DFT results

compound & case & functional & remark & ¹⁷O quadrupole coupling constant (C_Q) [MHz] \\
\hline
low-density non-crystalline InGaZnO4 (mass density 5.24 g/cm³) & O atom (bonded to 1 In, 1 Ga and 1 Zn; 2.99 Å from the defect) at an O vacancy (charge +2; the missing O was bonded to 2 In, 1 Ga and 1 Zn; nearest metals Zn at 1.9 Å, Ga at 2.0 Å, In at 2.3 Å, In at 3.1 Å and In at 3.6 Å) & HSE06 on r²SCAN geometries & such values missed their lab check; a learned potential made the glass; includes a lasting rearrangement of the glass & 5.58 \\